Computed values

HSE gives NaCo(CO3)2 [R3] a computed band gap of 4.12 eV.